DFT results

Rb3As (Fm-3m) was studied in PBEsol0, where its calculated direct band gap equals 1.931 eV.